When Ga substituting for Sn in Sn2Si3C2Ge3 (C2) (1 in 6) is calculated with DFT (PBEsol), the substitutional energy is -0.2 eV.
We ran DFT (PBEsol) on a (112̄0)-oriented surface of UCuGa (P6₃/mmc, no. 194) (9.1 Å film) and found that its surface energy σ is 1.6 J m-2.